Computed values

CaH4ZnO4, sheet
functional: optB88-vdW
electron affinity χ: 1.38 eV

GaTe, sheet, +1.5% uniaxial strain along a shortest lattice vector
functional: PBEsol
electron affinity χ: 3.93 eV

ordered InTe0.25Se0.25S0.5, atomically thin sheet
functional: r2SCAN
remark: doubtful
electron affinity χ: 4.48 eV

Hf2TiSnS8, atomically thin sheet, biaxial in-plane strain ε = +0.8%
functional: PBEsol
electron affinity χ: 5.79 eV